Computed values

Calculations on monoclinic Ga2O3 (+2% [010] uniaxial strain) with PBEsol yield a strain energy of 3.293 meV/atom and a uniaxial stress σ (positive in tension) of 4.889 GPa.

Calculations on tetragonal Pb3 S1 Sn1 Te3 (P4/mmm) (+1% biaxial strain parallel to (001), zero out-of-plane strain) with LDA yield a strain energy of 2.743 meV/atom and an average of the two in-plane principal stresses (tension taken as positive) of 1.423 GPa.

With PET-OMAD-S (machine-learned potential), we obtain for B2 NiAl (+2% [111] uniaxial strain) a strain energy of 3.685 meV/atom and a uniaxial stress σ (positive in tension) of 4.913 GPa.

Calculations on orthorhombic Fe3 Ni2 (Fmmm) (+1% biaxial strain parallel to (001), zero out-of-plane strain) with EAM (force field) yield a strain energy of 3.090 meV/atom and an average of the two in-plane principal stresses (tension taken as positive) of 4.301 GPa.

Calculations on monoclinic As1 La1 P2 (C2/m) (+3% biaxial strain parallel to (010), zero out-of-plane strain) with PET-OMat-S (machine-learned potential) yield a strain energy of 17.44 meV/atom and an average of the two in-plane principal stresses (tension taken as positive) of 4.043 GPa.

Calculations on TiO2-II (Pbcn) (+2% uniaxial strain along [010], other dimensions held) with PET-MAD-S 1.6 (machine-learned potential) yield a strain energy of 3.464 meV/atom and a uniaxial stress σ (positive in tension) of 5.365 GPa.

With MEAM (force field), we obtain for L11 NiCu (+1.5% [0001] uniaxial strain) a strain energy of 2.083 meV/atom and a uniaxial stress σ (positive in tension) of 3.907 GPa.

Calculations on orthorhombic Ga2 In2 P3 Sb1 (Amm2) (shear strain of +1.5% between the [001] and [010] directions) with PET-OMat-S (machine-learned potential) yield a strain energy of 0.697 meV/atom and a shearing stress of 0.592 GPa.